With r²SCAN, we obtain for Ga₂B₃P₅ (space group Imm2) a unit-cell parameter a of 3.433 Å, a lattice parameter b of 17.55 Å, a cell parameter along the c axis of 4.873 Å, a density of 3.696 g/cm³ and an average distance from each atom to its closest neighbor of 2.038 Å.
With LDA, we obtain for YNiAs (space group P-6m2) an average DOS within approximately ±0.2 eV of the Fermi level of 0.493 states/eV per atom and a ⟨vF⟩ of 4.177 10⁵ m/s.